Computed values

crystal, space group, case, theory, result, experiment
tetragonal Ag1 Ba2 Zn1, No. 123, -, r²SCAN, plasma frequency 4.73 eV; rms Fermi velocity 5.51 ×10⁵ m/s; resistivity times mean free path 12.7 ×10⁻¹⁶ Ω m²; lowest plasma frequency 4.67 eV; highest plasma frequency 4.76 eV; resistivity times mean free path along best axis 12.5 ×10⁻¹⁶ Ω m², -
Co5Zn2SiB2, P4/mbm, -, r²SCAN, field gradient Vzz (B) 0.23 ×10²¹ V/m²; field gradient's asymmetry (B) 0.92; quadrupole coupling size (B) 0.228 MHz; highest NQR line (B) 0.129 MHz, -
tetragonal Ge1 Pt9 Ti2, No. 123, -, r²SCAN, permittivity at 633 nm (ε1) 20; permittivity at 633 nm (ε2) 37, -
orthorhombic Ge3 La2 Zn1, No. 25, -, r²SCAN, field gradient Vzz (Zn) 0.53 ×10²¹ V/m²; field gradient's asymmetry (Zn) 0.03; quadrupole coupling size (Zn) 1.58 MHz; highest NQR line (Zn) 0.473 MHz, -
orthorhombic Al4 Ca2 Ir1 Pd1, No. 38, -, r²SCAN, states at Fermi level with spin-orbit coupling 0.43 per eV per atom, -
orthorhombic Au1 Ba4 Pt3, No. 25, -, r²SCAN, elastic constant (C44) 18.4 GPa; elastic constant (C55) 15.3 GPa; elastic constant (C66) 23.8 GPa, -
orthorhombic Al1 Fe1 Mg1 O4, No. 74, -, r2SCAN+U, volume 9.9 Å³/atom, -
tetragonal Ga1 La2 O1 Y1, No. 123, -, r²SCAN, mean Bader charge (La) 1.06 e; mean Bader charge (Y) 1.27 e; mean Bader charge (Ga) -1.87 e; mean Bader charge (O) -1.53 e, -
cubic Br6 Lu1 Na1 Rb2, No. 225, -, r2SCAN+rVV10, formation energy -2.01 eV/atom, -
monoclinic C15H18ClNO, No. 4, -, r2SCAN+rVV10, electron mass (along c) 3.3 m_e; electron mass (along b) 4.0 m_e; electron mass (normal to the bc plane) 36 m_e, -
triclinic C24H20FeN10O2, No. 2, -, r2SCAN+rVV10 shifted to the HSE06 gap, refractive index at long wavelengths 1.89; electronic permittivity 3.56; birefringence at long wavelengths 0.646; birefringence at 589 nm 0.494; onset of direct absorption at 1 per μm 1.91 eV; calculated onset above band gap 0.00 eV, -
triclinic Ag2 Br8 Cs1 Nb1, No. 2, -, r2SCAN+rVV10, "band centre from the valence band top (filled shells, Br 4p) -2.89 eV", -
trigonal Br6 Ca1 Pu1 Tl1, No. 163, -, r2SCAN+rVV10, volume 36.5 Å³/atom, -
Ba8RhPdAu2, P2/m, -, r²SCAN, states at the Fermi level per eV per atom of its element (Ba 5d) 0.46; states at the Fermi level per eV per atom of its element (Rh 4d) 0.11; states at the Fermi level per eV per atom of its element (Pd 4d) 0.038; states at the Fermi level per eV per atom of its element (Au 5d) 0.016, -
HfZnIn, P-6m2, -, r²SCAN, mean Bader charge (Hf) 1.13 e; mean Bader charge (Zn) -0.48 e; mean Bader charge (In) -0.65 e, -
trigonal Fe2 Ir1 O9 Sr3, No. 164, 193Ir Mössbauer spectrum, r²SCAN, isomer shift against Ir metal (Ir) 0.79 mm/s, -
trigonal Cl9 Li2 Np1 Rb3, No. 164, -, r2SCAN+rVV10, electron density of states mass 6.9 m_e; effective density of conduction states at 300 K 4.6e+20 per cm³; distance to the next conduction band of its spin 0.00 eV; distance to the conduction bottom of the other spin 0.50 eV; hole mass 11 m_e; hole density of states mass 4.6 m_e, -
Rb2LaUTe4, P2/m, -, r2SCAN+rVV10, mean electron effective mass 0.54 m_e, -
NH4H2PO2, Cmme, -, r2SCAN+rVV10, energy above hull 21 meV/atom; cohesive energy 3.67 eV/atom; density 1.71 g/cm³, density 1.634 g/cm³ (298 K)
cubic Mg1 Y1 Zn4, No. 216, -, r²SCAN, "electrons per atom (filled shells, Y 4d) 3.0; band centre from the Fermi level (filled shells, Y 4d) -2.26 eV; electrons per atom (filled shells, Zn 3d) 10; band centre from the Fermi level (filled shells, Zn 3d) -7.67 eV", -
Ca2ZnSn, P21/m, -, r²SCAN, interband ε2 (3 eV) 9.2; interband ε2 (5 eV) 5.7, -
Y6Rh5Pd, Cmmm, -, r²SCAN, states at the Fermi level 0.49 per eV per atom, -
monoclinic Bi1 In1 Pd4, No. 12, -, r²SCAN, interband ε2 (3 eV) 8.8; interband ε2 (5 eV) 7.4, -
orthorhombic Ti6 W1 Zn5, No. 65, -, r²SCAN, field gradient Vzz (W) 3.80 ×10²¹ V/m²; field gradient's asymmetry (W) 0.39, -
tetragonal Co1 Pt9 Zn2, No. 123, -, r²SCAN, elastic constant (C11) 319 GPa; elastic constant (C12) 206 GPa; elastic constant (C13) 199 GPa; elastic constant (C33) 320 GPa; elastic constant (C44) 105 GPa; elastic constant (C66) 105 GPa, -
monoclinic Au2 Ca3 Ga4, No. 12, -, r²SCAN, width of hyperbolic range 0.00 eV; mean interband ε2 from 800 to 2500 nm 31, -
monoclinic Ag3 Zn1, No. 12, -, r²SCAN, resistivity times mean free path along worst axis 9.69 ×10⁻¹⁶ Ω m², -
orthorhombic Co1 Pt2 Zr6, No. 38, -, r²SCAN, colour CIELAB (L*) 80; colour CIELAB (a*) -1; colour CIELAB (b*) 2; colour CIELAB (C*) 3, -
monoclinic Cr5 K1 Se2 Te6, No. 12, -, r2SCAN+rVV10, magnetisation 0.49 T; spin polarisation at Fermi level 93 %, -
orthorhombic Ir6 Mg5 Nb1, No. 71, -, r²SCAN, volume 14.9 Å³/atom, -
cubic Ga3 Ti1, No. 221, -, r²SCAN, field gradient Vzz (Ti) 0.00 ×10²¹ V/m²; field gradient Vzz (Ga) 6.18 ×10²¹ V/m²; field gradient's asymmetry (Ga) 0.00; quadrupole coupling size (Ga) 25.6 MHz; highest NQR line (Ga) 12.8 MHz, -
orthorhombic Pd5 Pt1 Sn2, No. 55, -, r²SCAN, states at the Fermi level 0.20 per eV per atom, -